Simulation summary

r2SCAN gives Rb2H2S in C2/c a ΔE$_f$ of -0.75 eV atom⁻¹.
WC predicts that triclinic K$_2$Bi$_2$O$_5$ in P1, #1 has a ΔE$_f$ of -1.25 eV atom⁻¹.